| Formula | System | Functional | Remark | Result |
|---|---|---|---|---|
| IrF6* dissociation to IrF5* and F* on the Al/Ir-terminated IrAl(110) surface at a preadsorbed CH3 coverage of 6.8 nm⁻² | surface cell area 1.02 nm² | rev-vdW-DF2 | the saddle has no imaginary mode on a rigid slab | Ir-F distance in the transition state (breaking bond) 2.80 Å; net Bader charge on the adsorbate in the transition state -2.40 e; zero-point correction to the forward barrier -0.02 eV |
| *IrF6 → *IrF5 + *F over Ir(100) | - | rev-vdW-DF2 | - | Ir-F distance in the transition state (breaking bond) 2.50 Å; magnitude of the transition state's imaginary frequency (rigid slab) 138 cm-1; net Bader charge on the adsorbate in the transition state -1.35 e; zero-point correction to the forward barrier -0.01 eV |